compound	symmetry	case	theory	remark	result
HfZrO₄	Pc, No. 7	La dopant on a Hf site, polar orthorhombic phase, Hf and Zr in alternate (001) planes, charge +1, spin 1, about C1 symmetry, nucleus: Zr with 7 O at 2.03 to 2.28 Å, 7.62 Å from the atom with the most spin	HSE06 hybrid DFT	a lower, rearranged state exists; the defect's images may have set the spin's place	e²qQ/h (⁹¹Zr) 23.9 MHz; quadrupolar asymmetry parameter ηQ 0.54; spin-up minus spin-down electron count in the atom's Voronoi cell 0.008 electrons; s-projected spin magnetization within the atom's PAW sphere 0.002 electrons; p-orbital spin population in the atom's PAW sphere 0.003 electrons; d-projected spin magnetization within the atom's PAW sphere 0.002 electrons
monoclinic ZrO₂	-	La dopant on a Zr site, charge +1, spin 1, about C1 symmetry, nucleus: Zr with 7 O at 2.03 to 2.45 Å, 2.06 Å from the atom with the most spin	PBEsol on HSE06 geometries	a lower, rearranged state exists	e²qQ/h (⁹¹Zr) 28.0 MHz; spin-up minus spin-down electron count in the atom's Voronoi cell -0.010 electrons
zircon-type ZrSiO₄	-	Si vacancy, charge -3, spin 1/2, about Cs symmetry, nucleus: Zr with 8 O at 1.98 to 2.41 Å, 2.15 Å from the atom with the most spin	PBEsol on HSE06 geometries	this charge is never the stable one	e²qQ/h (⁹¹Zr) 15.5 MHz; spin-up minus spin-down electron count in the atom's Voronoi cell -0.007 electrons